Simulation summary

crystal & space group & case & method & remark & result \\
\hline
the gas-phase ligand exchange GeH3CH3 + Al(CH3)3 → GeH2(CH3)2 + AlH(CH3)2 & - & - & r2SCAN-D4//ωB97X-D3(BJ) & not checked against measurements & reaction enthalpy at 298 K 16.8 kJ/mol \\
product complex of the gas-phase abstraction Ir(Me-amd)(CO)2 + OH → Ir(CH3NC(CH3)NCH2)(CO)2 + H2O & - & doublet; Me-amd: N,N'-dimethylacetamidinate & PW6B95-D3(BJ)//ωB97X-D3(BJ) & not checked against measurements & enthalpy at 298 K relative to the separated reactants -152.1 kJ/mol \\
GaF3(01-12) surface at a six-coordinate site & - & reaction Ga(HCOO)* + 2 F* → Ga vacancy + GaF2(HCOO)(g) at a top Ga atom (originally bonded to 6 F), 2.01 nm² slab cell & rev-vdW-DF2//r2SCAN+rVV10 & not checked against measurements; a state may be metastable & desorption energy of the etch product 4.20 eV \\
zinc-blende GaAs & - & Ta interstitial defect, charge +1, spin 1, about C3v symmetry, nucleus: As with 4 Ga at 2.45 to 2.59 Å and 1 Ta at 2.89 Å, 2.89 Å from the atom with the most spin, mean of 3 alike & DD-PBE0 on HSE06 geometries & - & quadrupole coupling eQVzz/h of ⁷⁵As 44.7 MHz; net spin on the atom (in its Voronoi cell) 0.043 electrons \\
N_O defect in a-Ga-Zn-O (Ga/Zn = 2/1) & - & - & DD-PBE0 & a learned potential made the glass; not checked against measurements, and a related check on crystals missed & standard deviation over sites of the transition level (+1/-1) 0.22 eV; standard deviation over sites of the transition level above valence band (+1/-1) 0.29 eV \\
non-crystalline In-Ga oxide of metal composition In:Ga = 1:2 & - & O atom (bonded to 3 Ga; 2.82 Å from the defect) at an O vacancy holding one H (charge -1; as H on metal; the missing O was bonded to 3 Ga; nearest metals Ga at 2.0 Å, Ga at 2.0 Å, Ga at 2.6 Å, In at 3.2 Å and Ga at 3.3 Å) & r2SCAN & such values missed their lab check; a learned potential made the glass; metals trap two of the electrons, and in HSE06 such forms are almost never as stable as charge +1 & quadrupole coupling C_Q of ¹⁷O 4.28 MHz; field-gradient asymmetry η 0.47 \\
polar orthorhombic HfO2 & Pca21 & Sc-Si pair (Sc_Hf–Si_Hf), charge 0, spin 1/2, about C1 symmetry, nucleus: O with 1 Si at 1.77 Å, 1 Sc at 2.57 Å and 1 Hf at 2.65 Å, with the most spin & r2SCAN on HSE06 geometries & a lower, rearranged state exists; the electron may be partly the host's own; in a test radical the isotropic part was over 25% off the all-electron value & isotropic ¹⁷O hyperfine coupling a -94.8 MHz; axial ¹⁷O hyperfine coupling b (A∥ = a + 2b) -114 MHz \\
Si–Si scission by aqueous N(CH3)4⁺/OH⁻ in SiHF2-SiH3 (Si cluster model) & - & 3 additional explicit water molecules, 1 M preassociated etchant, associative pathway & ωB97M-V/C-PCM//B3LYP-D4 & this method missed its lab check; no saddle was found, so a constrained structure stands in for it & Gibbs energy of the first transition state relative to the separated reactants (Si-O forms, 25 °C) 27.2 kJ/mol \\